Simulation summary

Calculations on the Mn_Ga-Al_Ga associate in wurtzite gallium(III) nitride (charge +1, spin 3/2, about C1 symmetry, nucleus: Ga with 4 N at 1.93 to 2.00 Å, 3.19 Å from the atom with the most spin) with HSE06 (remark: the isotropic part lacks core polarization) yield a Fermi contact term for ⁶⁹Ga of 23.3 MHz and a ⁶⁹Ga anisotropic hyperfine parameter b (A∥ = a + 2b) of 1.44 MHz.